Al2Te3 [Imm2] by at 0 K, r²SCAN -> largest clamped electro-optic coefficient 4.19 pm/V, largest product of refractive index cubed and clamped Pockels coefficient 74.6 pm/V, maximum clamped electro-optic figure of merit n³r/ε (ε along the field) 7.87 pm/V
BaLaON [Cc] by at 0 K, r²SCAN+rVV10 -> largest clamped electro-optic coefficient 13.00 pm/V, maximum clamped electro-optic figure of merit n³r 176.5 pm/V, largest clamped electro-optic figure of merit n³r/ε with ε along the field 7.50 pm/V
Ba2HOBr [Cmme] by at 0 K, the Pockels tensor -> largest clamped electro-optic coefficient 0.00 pm/V, largest clamped electro-optic figure of merit n³r/ε with ε along the field 0.00 pm/V, maximum clamped electro-optic figure of merit n³r 0.0 pm/V
LiIO3 [P63] by at 0 K, r²SCAN -> largest clamped electro-optic coefficient 8.27 pm/V, maximum clamped electro-optic figure of merit n³r 49.3 pm/V, largest clamped electro-optic figure of merit n³r/ε with ε along the field 7.28 pm/V
KLiSeO3 [Cc] by at 0 K, LDA -> largest clamped electro-optic coefficient 3.27 pm/V, largest product of refractive index cubed and clamped Pockels coefficient 14.3 pm/V, largest clamped electro-optic figure of merit n³r/ε with ε along the field 2.21 pm/V
Cs4Ag3AuI8 [Pm] by at 0 K, r²SCAN+rVV10 -> largest clamped electro-optic coefficient 12.75 pm/V, maximum clamped electro-optic figure of merit n³r 100.2 pm/V, largest clamped electro-optic figure of merit n³r/ε with ε along the field 10.74 pm/V
SnGeS3 [Cc] by at 0 K, r²SCAN+rVV10 -> largest clamped electro-optic coefficient 6.99 pm/V, maximum clamped electro-optic figure of merit n³r 117.3 pm/V, largest clamped electro-optic figure of merit n³r/ε with ε along the field 9.95 pm/V
K3NbO(HF2)F5 [C2/c] by at 0 K, the Pockels tensor -> largest clamped electro-optic coefficient 0.00 pm/V, largest clamped electro-optic figure of merit n³r/ε with ε along the field 0.00 pm/V, maximum clamped electro-optic figure of merit n³r 0.0 pm/V